DFT results

Within PBEsol, CaGeTe2 in P4/mmm is found to have a bulk elastic modulus of 47 GPa.

KSrSb in P6_3/mmc, hexagonal was studied in PET-OMAD-S (machine-learned potential), where its bulk elastic modulus equals 26 GPa.

Sc2InYN4 in Cmmm was studied in PET-OMAD-S+D3(BJ) (machine-learned potential), where its bulk elastic modulus equals 194 GPa.

Within Stillinger-Weber (force field), Cd7S5Se2 in R3m, rhombohedral is found to have a bulk elastic modulus of 59 GPa.

Within LDA, strontium nitride fluoride in R-3m, rhombohedral is found to have a bulk elastic modulus of 70 GPa.

K3In2Br5 in I4/mmm, tetragonal was studied in PET-OMat-S (machine-learned potential), where its bulk elastic modulus equals 15 GPa.

Within PBEsol, MgNi2Ga in P4/mmm, tetragonal is found to have a bulk elastic modulus of 135 GPa.

Within PBEsol, CsRbF2 in P4/mmm, tetragonal is found to have a bulk elastic modulus of 33 GPa.

Within PET-OMAD-S (machine-learned potential), BaCuZn3 in I4mm, tetragonal (remark: doubtful: it relaxed to a cell whose proportions differ from the given one's by over 8%) is found to have a bulk elastic modulus of 51 GPa.

TiV3 in P4/mmm, tetragonal was studied in PBEsol, where its bulk elastic modulus equals 170 GPa.

Within SevenNet-l3i5 (machine-learned potential), NbTiGe in I4/mmm, tetragonal is found to have a bulk elastic modulus of 173 GPa.

Within MACE-MPA-0 (machine-learned potential), SrPbZnO2ICl in Cm, monoclinic is found to have a bulk elastic modulus of 24 GPa.

AgNiSn in P4_2/mmc, tetragonal was studied in PET-OMat-S (machine-learned potential), where its bulk elastic modulus equals 96 GPa.

Within SevenNet-0 (machine-learned potential), InGa3Sb4 in Pmm2, orthorhombic is found to have a bulk elastic modulus of 39 GPa.

Within PET-MAD-S 1.6 (machine-learned potential), ScZrCu2Ga2 in P-6m2 is found to have a bulk elastic modulus of 104 GPa.

TaW2Ga in P4/mmm, tetragonal was studied in PET-OMAD-S (machine-learned potential), where its bulk elastic modulus equals 227 GPa.

InGa4P2As3 in R3m, rhombohedral was studied in PBEsol, where its bulk elastic modulus equals 71 GPa.

Na2InSbBr6 in R3, rhombohedral was studied in MACE-MPA-0 (machine-learned potential), where its bulk elastic modulus equals 15 GPa.

Ti4Mo3Cu in Pmmm was studied in PBEsol, where its bulk elastic modulus equals 173 GPa.

BaCdAgGe2 in I-4m2, tetragonal was studied in PBEsol, where its bulk elastic modulus equals 61 GPa.

Within PBEsol, HfTi2WN4 in Pmm2, orthorhombic is found to have a bulk elastic modulus of 317 GPa.

Within PBEsol, NaLiS in P4_2/mmc, tetragonal is found to have a bulk elastic modulus of 35 GPa.

Within PBEsol, Ba2Cd2In in Immm, orthorhombic is found to have a bulk elastic modulus of 29 GPa.

Within HSE06, AuBiO2 in C2/m, monoclinic is found to have a bulk elastic modulus of 45 GPa.

Within r²SCAN, Ti3Fe6In2Ga in Immm (remark: doubtful) is found to have a bulk elastic modulus of 117 GPa.

Within MACE-MPA-0 (machine-learned potential), In2Al2PSbAs2 in Pm, monoclinic is found to have a bulk elastic modulus of 61 GPa.

Within PBEsol, CaHgBr2 in R-3m is found to have a bulk elastic modulus of 8 GPa.

Within SevenNet-l3i5+D3(BJ) (machine-learned potential), Cs3KS2 in P-4m2, tetragonal is found to have a bulk elastic modulus of 16 GPa.

Within PET-OMat-S (machine-learned potential), Be2Si2P3As in C2 is found to have a bulk elastic modulus of 88 GPa.

BeZnCd2S4 in P-42m, tetragonal was studied in PBEsol, where its bulk elastic modulus equals 73 GPa.

Zr4In2CO in P-3m1 was studied in PET-OMat-S (machine-learned potential), where its bulk elastic modulus equals 108 GPa.

Within MACE-MPA-0 (machine-learned potential), RbScZnBr6 in P312 is found to have a bulk elastic modulus of 13 GPa.